Calculated properties

gas-phase dissociative ionization e⁻ + MnCp(CO)(SMe2) → MnCp(CO) + Me2S⁺ + 2 e⁻ by B2GP-PLYP-D3(BJ)//ωB97X-D3(BJ) (remark: not checked against measurements; spin-contaminated) → E_th (thermochemical, 0 K) 9.33 eV
gas-phase dissociative electron attachment e⁻ + SeCl(OSiMe3) → SeCl⁻ + OSiMe3 by B2GP-PLYP-D3(BJ)//ωB97X-D3(BJ) (remark: not checked against measurements) → E_th (thermochemical, 0 K) 0.53 eV
gas-phase ion-pair formation e⁻ + Mo(NtBu)Br → Mo(NtBu)⁺ + Br⁻ + e⁻ by CCSD(T)//ωB97X-D3(BJ) (remark: not checked against measurements; some of this molecule's thresholds have a large triples correction) → E_th (thermochemical, 0 K) 7.12 eV
gas-phase dissociative electron attachment e⁻ + SnCl2(NMe3) → SnCl2⁻ + NMe3 by CCSD(T)//ωB97X-D3(BJ) (remark: not checked against measurements) → E_th (thermochemical, 0 K) -0.35 eV
the gas-phase dissociative electron attachment e⁻ + PdMe2(PMe3) → PdMe(PMe3) + CH3⁻ by B2GP-PLYP-D3(BJ)//ωB97X-D3(BJ) (remark: not checked against measurements) → E_th (thermochemical, 0 K) 2.20 eV
gas-phase dissociative ionization e⁻ + GaMe2(iPr-amd) → GaMe(iPr-amd)⁺ + CH3 + 2 e⁻, iPr-amd: N,N'-diisopropylacetamidinato by PBE0-D3(BJ)//ωB97X-D3(BJ) (remark: not checked against measurements) → E_th (thermochemical, 0 K) 8.22 eV
gas-phase dissociative electron attachment e⁻ + YEt2(OH) → YEt2 + OH⁻ by ωB97M-V//ωB97X-D3(BJ) (remark: not checked against measurements) → E_th (thermochemical, 0 K) 3.91 eV
the gas-phase dissociative ionization e⁻ + SbCl2(SMe) → SbCl2 + SMe⁺ (rearranged) + 2 e⁻ by r2SCAN-D4//ωB97X-D3(BJ) (remark: not checked against measurements) → E_th (thermochemical, 0 K) 10.44 eV
gas-phase dissociative ionization e⁻ + MeSH → SMe⁺ (rearranged) + H + 2 e⁻, parent molecule: methanethiol by CCSD(T)//ωB97X-D3(BJ) (remark: not checked against measurements) → E_th (thermochemical, 0 K) 11.54 eV
the gas-phase ion-pair formation e⁻ + Ti(NMe2)2(OH)2 → Ti(NMe2)(OH)2⁻ + NMe2⁺ (rearranged) + e⁻ by r2SCAN-D4//ωB97X-D3(BJ) (remark: not checked against measurements; a ground state's spin is unsure) → E_th (thermochemical, 0 K) 9.05 eV
gas-phase dissociative ionization e⁻ + RhCp(CO)(NCMe) → RhCp(NCMe)⁺ (rearranged) + CO + 2 e⁻, NCMe: acetonitrile by B2GP-PLYP-D3(BJ)//ωB97X-D3(BJ) (remark: not checked against measurements) → E_th (thermochemical, 0 K) 8.04 eV
gas-phase dissociative electron attachment e⁻ + InMe2(dmp) → InMe(dmp) + CH3⁻, dmp: 3-dimethylaminopropyl by CCSD(T)//ωB97X-D3(BJ) (remark: not checked against measurements) → E_th (thermochemical, 0 K) 2.78 eV
gas-phase dissociative ionization e⁻ + Ti(OMe)4(OMe2) → Ti(OMe)4⁺ + Me2O + 2 e⁻ by B2GP-PLYP-D3(BJ)//ωB97X-D3(BJ) (remark: not checked against measurements) → E_th (thermochemical, 0 K) 9.21 eV
gas-phase dissociative electron attachment e⁻ + TePhCl → TePh⁻ + Cl by PBE0-D3(BJ)//ωB97X-D3(BJ) (remark: not checked against measurements) → E_th (thermochemical, 0 K) 0.56 eV
gas-phase dissociative electron attachment e⁻ + Hf(SiH3)(NMe2)3 → Hf(SiH3)(NMe2)2 + NMe2⁻ by PBE0-D3(BJ)//ωB97X-D3(BJ) (remark: not checked against measurements) → E_th (thermochemical, 0 K) 3.83 eV
gas-phase dissociative electron attachment e⁻ + Ti(OEt)2 → Ti(OEt)⁻ + OEt by CCSD(T)//ωB97X-D3(BJ) (remark: not checked against measurements; a structure keeps a stray imaginary mode) → E_th (thermochemical, 0 K) 4.38 eV
gas-phase dissociative ionization e⁻ + MoCp(OH)2 → Mo(OH)2⁺ + Cp + 2 e⁻ by CCSD(T)//ωB97X-D3(BJ) (remark: not checked against measurements; a ground state's spin is unsure) → E_th (thermochemical, 0 K) 10.69 eV
Si(t-C4H9)F3(g) + e⁻ → SiF3(g) + t-C4H9⁻(g) by CCSD(T)//ωB97X-D3(BJ) (remark: not checked against measurements) → E_th (thermochemical, 0 K) 4.00 eV
gas-phase ion-pair formation e⁻ + BCl2(iPr-amd) → BCl(iPr-amd)⁺ + Cl⁻ + e⁻, iPr-amd: N,N'-diisopropylacetamidinato by B2GP-PLYP-D3(BJ)//ωB97X-D3(BJ) (remark: not checked against measurements) → E_th (thermochemical, 0 K) 6.12 eV
gas-phase dissociative ionization e⁻ + Ti(tBu)(OMe)3 → Ti(OMe)3⁺ + tBu + 2 e⁻ by B2GP-PLYP-D3(BJ)//ωB97X-D3(BJ) (remark: not checked against measurements) → E_th (thermochemical, 0 K) 8.63 eV
the gas-phase ion-pair formation e⁻ + Fe(CO)3(thf) → Fe(CO)3⁻ + THF⁺ + e⁻, thf: tetrahydrofuran by B2GP-PLYP-D3(BJ)//ωB97X-D3(BJ) (remark: not checked against measurements; spin-contaminated; a ground state's spin is unsure) → E_th (thermochemical, 0 K) 8.47 eV
gas-phase dissociative electron attachment e⁻ + RhCp(vtms)(CO) → Rh(vtms)(CO)⁻ + Cp, vtms: vinyltrimethylsilane by r2SCAN-D4//ωB97X-D3(BJ) (remark: not checked against measurements) → E_th (thermochemical, 0 K) 1.55 eV
the gas-phase ion-pair formation e⁻ + V(NtBu)Br3 → V(NtBu)Br2⁺ + Br⁻ + e⁻ by B2GP-PLYP-D3(BJ)//ωB97X-D3(BJ) (remark: not checked against measurements) → E_th (thermochemical, 0 K) 8.07 eV
gas-phase dissociative ionization e⁻ + Hf(OMe)3(OSiMe3) → Hf(OMe)3 + OSiMe3⁺ (rearranged) + 2 e⁻ by r2SCAN-D4//ωB97X-D3(BJ) (remark: not checked against measurements) → E_th (thermochemical, 0 K) 11.88 eV